First-principles data

1. hexagonal Co1 Ir5 [P-62m, No. 189], (10-10) face, 4.0 Å film: PBEsol+SOC (remark: not the ground state) N(E) within ~0.2 eV of EF 1.480 states/eV per atom, largest atomic spin magnetic moment 1.645 Bohr magnetons, maximum absolute m_orb over all atomic sites 0.037 Bohr magnetons
2. vanadium, (111)-oriented film, about 8 Å thick, with Ti for the outermost V: DFT (LDA) N(E) within ~0.2 eV of EF 1.774 states/eV per atom, largest atomic spin magnetic moment 0.000 Bohr magnetons
3. tetragonal Nb6 Pd1 W1 [I4/mmm, No. 139], (100) face, 9.2 Å film: HSE12 N(E) within ~0.2 eV of EF 0.768 states/eV per atom
4. SrAg2Zn2 [P4/nmm], (100) surface, 4.5 Å film: optB88-vdW (remark: doubtful) N(E) within ~0.2 eV of EF 0.428 states/eV per atom
5. tetragonal O4 Ti1 W1 [I41md, No. 109], (110) face, 7.1 Å film: DFT-PBEsol N(E) within ~0.2 eV of EF 0.334 states/eV per atom
6. orthorhombic ruthenium diboride, (110) face, 4.9 Å film: MS0 N(E) within ~0.2 eV of EF 0.357 states/eV per atom
7. tetragonal Ag8 Rh1 [I4/mmm, No. 139]: DFT-PBEsol N(E) within ~0.2 eV of EF 0.393 states/eV per atom
8. monoclinic Au1 Cu2 Pd2 [C2/m, No. 12], (001) face, 12.9 Å film: DFT (r2SCAN) (remark: doubtful) N(E) within ~0.2 eV of EF 0.302 states/eV per atom
9. monoclinic Ca2 Cu4 Ga2 La1 [C2/m, No. 12]: vdW-DF-C09 N(E) within ~0.2 eV of EF 0.608 states/eV per atom
10. hexagonal Au3 Pd1 [P63/mmc, No. 194], (10-10) face, 9.8 Å film: r²SCAN+SOC N(E) within ~0.2 eV of EF 0.310 states/eV per atom
11. orthorhombic Ga1 Rh5 Y6 [Immm, No. 71], (001) face, 7.2 Å film: N12 N(E) within ~0.2 eV of EF 0.757 states/eV per atom
12. tetragonal Ag1 Au1 In1 Pd1 [I-4m2, No. 119], (100) face, 6.2 Å film: DFT (r2SCAN) N(E) within ~0.2 eV of EF 0.341 states/eV per atom
13. orthorhombic Co1 Hf1 Si1 [Pnma, No. 62], (010) face, 9.5 Å film: vdW-DF2 N(E) within ~0.2 eV of EF 0.829 states/eV per atom
14. Nb8Mn [I4/mmm], (100) surface, 19.3 Å film: optPBE-vdW N(E) within ~0.2 eV of EF 1.106 states/eV per atom
15. tetragonal Ga1 Ge1 Pt2 Sr1 [P4/nmm, No. 129], (100) face, 8.6 Å film: DFT-PBEsol N(E) within ~0.2 eV of EF 0.555 states/eV per atom
16. Ag12 Au2 In5, (100)-oriented film, about 13 Å thick (on the ordered crystal's own axes), with Pd for the outermost In: DFT-PBEsol N(E) within ~0.2 eV of EF 0.293 states/eV per atom